According to PBEsol, Co substituting for Al at the (211) twin boundary in θ-CuAl2 (segregant areal density 1.36 nm^-2) (remark: not checked against measurements; may include another fault beside the boundary) has a segregation energy at the most favourable site relative to the corresponding bulk CuAl2 site, negative if bound of -0.90 eV.